Compound & System & Functional & Remark & log10(k/s⁻¹) from the adsorbed state at 400 °C \\
\hline
low-cristobalite SiO$_{2}$(101) carrying 4.9 single (Q³) SiOH groups per 100 Å² & reaction O-ZnCl* + H2O → O-Zn(OH)* + HCl (co-reactant's ligand exchange; following O-H* + ZnCl2 → O-ZnCl* + HCl; the grafted Zn is bonded to one O and one OH of the surface), 1.63 nm² supercell & transition-state theory on HSE06-D3(BJ)//r2SCAN+rVV10 & r2SCAN+rVV10 missed its lab check on barriers; the products lie above the transition state & 2.1 \\